First-principles data

DFT-HSE06 gives isokite (MgCaPO4F) (+2.25% shear strain between [100] and [010]) a calculated electronic band gap of 7.7 eV. DFT-HSE06 predicts that Pb4SSe2Te (R3m) has a calculated electronic band gap of 0.9 eV.